First-principles data

We ran HSE06 on KNaTiO3 (C2/c, no. 15) and found that its electronic permittivity is 2.99, its refractive index is 1.73, its birefringence is 0.203, its reflectance below the gap is 0.071 and its electronic polarisability is 8.12 Å³ per formula unit.